Calculated properties

Within r²SCAN, Th$_{2}$Ni$_{2}$In (P4/mbm) is found to have a density ρ of 10.71 g/cc, a signed distance to the hull of all other phases (positive above) of -60 meV/atom, a crystal binding energy relative to isolated atoms of 5.25 eV atom⁻¹ and a N(E$_{F}$) of 0.73 per eV per atom.
Within GGA-PBE, WB (Pnma) is found to have a magnetic moment of 0.00 μ_B/atom.
Within HSE06, NaP2ON3 (P1) is found to have a magnetic moment of 0.00 μ_B/atom.
TbB$_{2}$C (Pbam) was studied in GGA-PBE, where its shear modulus equals 140 GPa and its elastic modulus (E) equals 333 GPa.
CaBe$_{2}$As$_{2}$ (P-3m1) was studied in diffusion Monte Carlo on cohesion (with LDA's fixed nodes, against r2SCAN), where its DMC correction to E$_{coh}$ equals -0.25 eV atom⁻¹.
Within HSEsol, AgCuB$_{2}$S$_{4}$ (Pc) is found to have a magnetic moment of 0.00 μ_B/atom.
Tl$_{4}$HgTe$_{3}$ (Iba2) was studied in r2SCAN+rVV10, where its B$_{0}$ equals 25 GPa.
Cr$_{3}$CoPt$_{4}$ (P4/mmm) was studied in GGA-PBE, where its density ρ equals 14.72 g/cc, its signed distance to the hull of all other phases (positive above) equals 40 meV/atom, its crystal binding energy relative to isolated atoms equals 5.18 eV atom⁻¹ and its N(E$_{F}$) equals 0.76 per eV per atom.
LiAgCrF$_{6}$ (C2) was studied in r2SCAN+U, where its density ρ equals 4.36 g/cc and its signed distance to the hull of all other phases (positive above) equals -6 meV/atom.
Within r2SCAN+U, Mn$_{2}$Pd$_{5}$O$_{12}$ (P2/m) is found to have a largest atom-resolved magnetic moment of 4.17 Bohr magnetons, a net magnetization of 0.00 T and an energy of the lowest non-ferromagnetic order relative to the ferromagnetic state of -30 meV per magnetic atom.
BaGaGeH (P3m1) was studied in r²SCAN, where its enthalpy of formation equals -0.62 eV atom⁻¹.
Within r2SCAN+U, VCl$_{2}$ (Fd-3m) is found to have an enthalpy of formation of -1.61 eV atom⁻¹. Experimentally, VCl2 (P-3m1) has a formation enthalpy of -108 kcal/mol (298 K).
K2NiF4-type K$_{2}$MnF$_{4}$ was studied in r2SCAN+U+rVV10, where its mean atomic volume equals 16.1 Å3/atom.
CsZnP (P6$_{3}$/mmc) was studied in GGA-PBE, where its calculated band gap E$_{g}$ equals 0.58 eV.
Within r2SCAN+rVV10, Br (Cmcm) is found to have a calculated band gap E$_{g}$ of 1.57 eV.
K$_{2}$PdF$_{4}$ (P4/mmm) was studied in r2SCAN+rVV10, where its magnetic moment equals 0.00 μ_B/atom.